Calculated properties

r2SCAN+U gives NiPtF6 [P-31c] an n-type DOS effective mass of 9.0 m₀, a conduction band effective density of states N_c at 300 K of 6.8e+20 per cm³, an energy separation to the next conduction band of the same spin of 0.00 eV, an absolute energy difference between the majority- and minority-spin conduction band edges of 0.04 eV, a hole mass of 6.5 m₀ and a valence-band density-of-states effective mass of 6.6 m₀. r2SCAN meta-GGA gives Nb3Sb2Te5 [I-43m] an n-type DOS effective mass of 0.88 m₀, a conduction band effective density of states N_c at 300 K of 2.1e+19 per cm³, an energy separation to the next conduction band of 0.25 eV, a hole mass of 1.7 m₀, a valence-band density-of-states effective mass of 5.2 m₀ and a 300 K effective density of valence-band states N_V of 3e+20 per cm³. r2SCAN meta-GGA predicts that calcium hexafluorotitanate (CaTiF6) [R-3, No. 148] has an n-type DOS effective mass of 27 m₀, a conduction band effective density of states N_c at 300 K of 3.5e+21 per cm³, an energy separation to the next conduction band of 0.00 eV, a hole mass of 16 m₀, a valence-band density-of-states effective mass of 35 m₀ and a 300 K effective density of valence-band states N_V of 5.1e+21 per cm³. r2SCAN+rVV10 gives C8H34Al2N6O16P4 [P-1] an n-type DOS effective mass of 1.4 m₀, a conduction band effective density of states N_c at 300 K of 4.1e+19 per cm³, an energy separation to the next conduction band of 0.80 eV, a hole mass of 18 m₀, a valence-band density-of-states effective mass of 9.8 m₀ and a 300 K effective density of valence-band states N_V of 7.7e+20 per cm³. r2SCAN meta-GGA gives Sr2ThZrN4 [P2/m] an n-type DOS effective mass of 0.47 m₀, a conduction band effective density of states N_c at 300 K of 8e+18 per cm³, an energy separation to the next conduction band of 0.21 eV, a hole mass of 0.44 m₀, a valence-band density-of-states effective mass of 0.48 m₀ and a 300 K effective density of valence-band states N_V of 8.3e+18 per cm³. r2SCAN+rVV10 predicts that H7NO8P2Zn [P21/c, No. 14] has an n-type DOS effective mass of 0.54 m₀, a conduction band effective density of states N_c at 300 K of 9.8e+18 per cm³, an energy separation to the next conduction band of 0.64 eV, a hole mass of 27 m₀, a valence-band density-of-states effective mass of 18 m₀ and a 300 K effective density of valence-band states N_V of 2e+21 per cm³. r2SCAN meta-GGA gives KNd2NbO6 [C2/m] an n-type DOS effective mass of 2.0 m₀, a conduction band effective density of states N_c at 300 K of 7.2e+19 per cm³, an energy separation to the next conduction band of 0.15 eV, a hole mass of 2.5 m₀, a valence-band density-of-states effective mass of 2.8 m₀ and a 300 K effective density of valence-band states N_V of 1.2e+20 per cm³. r2SCAN+rVV10 gives Ba3S5V [Pnma, No. 62] an n-type DOS effective mass of 11 m₀, a conduction band effective density of states N_c at 300 K of 8.8e+20 per cm³, an energy separation to the next conduction band of the same spin of 0.00 eV, a hole mass of 5.5 m₀, a valence-band density-of-states effective mass of 4.7 m₀ and a 300 K effective density of valence-band states N_V of 2.5e+20 per cm³. r2SCAN meta-GGA gives Li4MnS7Si2 [Cc, No. 9] an n-type DOS effective mass of 12 m₀, a conduction band effective density of states N_c at 300 K of 1e+21 per cm³, an energy separation to the next conduction band of the same spin of 0.01 eV, a hole mass of 14 m₀, a valence-band density-of-states effective mass of 10 m₀ and a 300 K effective density of valence-band states N_V of 8.1e+20 per cm³. r2SCAN+U predicts that F6RuTi [R-3, No. 148] has an n-type DOS effective mass of 8.2 m₀, a conduction band effective density of states N_c at 300 K of 5.9e+20 per cm³, an energy separation to the next conduction band of 0.00 eV, a hole mass of 6.6 m₀, a valence-band density-of-states effective mass of 16 m₀ and a 300 K effective density of valence-band states N_V of 1.6e+21 per cm³. r2SCAN meta-GGA predicts that KO6RhTe [P312, No. 149] has an n-type DOS effective mass of 12 m₀, a conduction band effective density of states N_c at 300 K of 1e+21 per cm³, an energy separation to the next conduction band of the same spin of 0.08 eV, a hole mass of 6.3 m₀, a valence-band density-of-states effective mass of 5.5 m₀ and a 300 K effective density of valence-band states N_V of 3.2e+20 per cm³. r2SCAN+U predicts that F14Fe7O2 [P-1, No. 2] has an n-type DOS effective mass of 22 m₀, a conduction band effective density of states N_c at 300 K of 2.6e+21 per cm³, an energy separation to the next conduction band of the same spin of 0.09 eV, an absolute energy difference between the majority- and minority-spin conduction band edges of 0.24 eV, a valence-band density-of-states effective mass of 14 m₀ and a 300 K effective density of valence-band states N_V of 1.3e+21 per cm³.